r²SCAN+rVV10 predicts that Cs3SiTe3 (C2/m) has a minimum Si–Si interatomic distance of 2.44 Å, a Si–Te nearest-neighbor distance of 2.53 Å and a Cs–Te nearest-neighbor distance of 3.70 Å.
r²SCAN+rVV10 predicts that C11H12N4 (P-1) has a C44 of 10.7 GPa, a C55 of 3.3 GPa, a C66 of 6.1 GPa, a C14 of 1.1 GPa, a C15 of 1.0 GPa and a C16 of 1.1 GPa.
r²SCAN gives Ti2Ni2InBi (I-42d) an absolute value of the nuclear quadrupole coupling constant of nickel of 11.4 MHz, a maximum nickel nuclear quadrupole resonance (NQR) frequency of 6.47 MHz, an In-site V_zz of -1.68 ×10²¹ V/m², an In quadrupolar asymmetry parameter η_Q of 0.00, an absolute value of the nuclear quadrupole coupling constant of indium of 31.3 MHz and a maximum indium nuclear quadrupole resonance (NQR) frequency of 5.22 MHz.
r²SCAN+rVV10 predicts that C10H12N4O5S (P1) has a B_0 of 20 GPa.
r²SCAN gives Rh2ZnAl (P4/mmm) an imaginary part of the interband dielectric function at 3 eV of 12 and an imaginary part of the interband dielectric function at 5 eV of 4.1.
r²SCAN predicts that LaMg3Pt intermetallic (P2_1/m) has an imaginary part of the interband dielectric function at 0.5 eV of 80, an imaginary part of the interband dielectric function at 0.75 eV of 59, an imaginary part of the interband dielectric function at 1 eV of 48, an imaginary part of the interband dielectric function at 1.25 eV of 33, an imaginary part of the interband dielectric function at 1.5 eV of 26 and an imaginary part of the interband dielectric function at 2 eV of 16.
r²SCAN gives yttrium tantalum tin carbide (Y4Ta2Sn3C3) (C2/c) a bulk resistivity times mean free path along the axis where the product is largest of 73.0 ×10⁻¹⁶ Ω m².
r²SCAN predicts that sodium calcium gold oxide (Na3Ca2AuO6) (C2/m) has a C11 of 175 GPa, a C12 of 52.9 GPa, a C13 of 44.2 GPa, a C22 of 163 GPa, a C23 of 36.0 GPa and a C33 of 131 GPa.
r²SCAN gives copper fluoride (Cu2F5) (C2/c) a C46 of -15.6 GPa.
r²SCAN+U shifted to the HSE06 gap gives lithium iron tungsten oxide (Li4FeW3O12) (P2) a theoretical E_onset − E_g of 0.14 eV, a direct absorption edge (α = 10 μm⁻¹) of 4.34 eV, an α_dir(589 nm) of 0.00 per μm and an ideal PCE at 0.5 μm absorber thickness (direct transitions only) of 13.6 %.
r²SCAN predicts that Au7In3 intermetallic (P-1) has a formation energy of -0.15 eV atom⁻¹.
r²SCAN+rVV10 gives potassium manganese plutonium sulfide (KMnPuS3) (Cmcm) a K-site V_zz of 0.23 ×10²¹ V/m², a K quadrupolar asymmetry parameter η_Q of 0.56, an absolute value of the nuclear quadrupole coupling constant of potassium of 0.330 MHz, a maximum potassium nuclear quadrupole resonance (NQR) frequency of 0.173 MHz, a Mn-site V_zz of -3.55 ×10²¹ V/m² and a Mn quadrupolar asymmetry parameter η_Q of 0.51.
r²SCAN+rVV10 gives rubidium magnesium indium phosphide (RbMgInP2) (C2/m) a volume of 28.2 Å³/atom.
r²SCAN+U gives Ni5(PO4)4 (P-1) a G-modulus of 43.0 GPa, a Young's modulus of 110 GPa, a Poisson's coefficient ν of 0.27, a D_calc of 3.91 g cm⁻³, a B of 72.7 GPa and a universal elastic anisotropy (A_U) of 2.0.
r²SCAN shifted to the HSE06 gap predicts that silver tantalum oxide (AgTa2O6) (C2/m) has a refractive index at 589 nm for light polarized along b of 2.68, a refractive index at 589 nm nearly normal to the bc plane of 3.44 and a principal refractive index at 589 nm (axis inclined 8° to c) of 8.62.
r²SCAN gives Sc4CCl6 (Pbam) a C-site V_zz of -0.31 ×10²¹ V/m² and a C quadrupolar asymmetry parameter η_Q of 0.52.
r²SCAN predicts that strontium silver gallium fluoride (SrAgGaF6) (P-31c) has a pressure coefficient of the band gap dE_g/dP of -32.1 meV/GPa, a theoretical ∂E_g/∂(ln V) of 1.09 eV, a theoretical direct-gap volume deformation potential a_V of 1.09 eV and a B of 33.9 GPa.
r²SCAN predicts that cesium protactinium molybdenum oxide (Cs2PaMo3O12) (R-3m) has a mean atomic spin moment of molybdenum including its induced spin density of 0.31 μ_B.
r²SCAN+U+rVV10 gives KMgTiBr6 (Cc) an electron band mass of 16.00 m0.
r²SCAN predicts that YMn6Ge6 (P6/mmm) has a volume of 14.6 Å³/atom.
r²SCAN predicts that yttrium carbide (Y4C) (P-3m1) has a formation energy of -0.17 eV atom⁻¹.
r²SCAN gives Ba3Ge2Si2 (C2/m) a Ge–Si nearest-neighbor distance of 2.36 Å, a Ba–Si nearest-neighbor distance of 3.39 Å and a Ba–Ge nearest-neighbor distance of 3.46 Å.
r²SCAN shifted to the HSE06 gap + spin-orbit coupling gives lead zirconium fluoride (PbZrF6) (Cmme) a direct absorption edge (α = 1 μm⁻¹) of 6.19 eV, a theoretical E_onset − E_g of 0.21 eV, a direct absorption edge (α = 10 μm⁻¹) of 6.39 eV, an α_dir(589 nm) of 0.00 per μm and an ideal PCE at 0.5 μm absorber thickness (direct transitions only) of 0.0 %.
r²SCAN predicts that hafnium zirconium nitride (Hf3Zr6N) (Cmc2_1) has an average Bader volume of Hf of 25.0 Å³, an average Bader volume of Zr of 20.8 Å³ and an average Bader volume of N of 11.7 Å³.